MoRh₂(100) slab in Pnma, 9.4 Å film by DFT (r2SCAN) => electron work function 4.67 eV
CaNiIn₂(001) slab in Cmcm, 15.0 Å film by r2SCAN+rVV10 => electron work function 4.20 eV
YSc₂Ir₃(101) slab in P4/mmm, 12.3 Å film by DFT (r2SCAN) => electron work function 3.48 eV
Pd₆Zn₂B, (111) surface slab, about 9 Å thick (on the ordered crystal's own axes), with Ni for the outermost Pd by v2-sregTM => electron work function 4.93 eV
Nb₅IrRh₄(110) slab in P4/mmm, 6.0 Å film by hybrid DFT (HSE06) => electron work function 4.37 eV
Hf₃Zr₃GaBi₂(101̄0) slab in P6̄2m, 13.2 Å film by DFT (r2SCAN) => electron work function 3.64 eV
Au₈Al(100) slab in C2/m, 13.2 Å film by DFT (PBEsol) => electron work function 4.99 eV
C40 TaGe2 in P6422, (0001) surface, 11.2 Å film by DFT (PBEsol) => electron work function 4.39 eV
LaV₆Sn₆(101̄1) slab in P6/mmm, 8.4 Å film by BLYP => electron work function 3.82 eV
Ag₅In₂Sn₂(010) slab in P1̄, 20.3 Å film by DFT (r2SCAN) => electron work function 4.07 eV
Pd₄AuZn₅(110) slab in P4/mmm, 4.1 Å film by DFT (PBEsol) => electron work function 4.68 eV
Ca₂PtAu(010) slab in Amm2, 3.9 Å film by hybrid DFT (HSE06) => electron work function 2.65 eV
Rh₂Co(101̄0) slab in P3̄m1, 4.6 Å film by hybrid DFT (HSE06) => electron work function 4.51 eV
CoTeBr in Pmmn, two-dimensional structure, 2 layers by rVV10 => electron work function 5.82 eV
SnGe₇C₂(100) slab in I4̄m2, 3.7 Å film by HISS (remark: doubtful) => electron work function 4.20 eV
TaPd₈(100) slab in I4/mmm, 12.4 Å film by BLYP => electron work function 4.32 eV